Computed values

Crystal & Symmetry & Functional & Result \\
\hline
AgZn2AlSe4 & I-42m & vdW-DF-cx & conduction-band effective mass 0.11 m_0 \\
orthorhombic KCN & No. 59 & HSE & calculated lowest direct bandgap 7.200 eV \\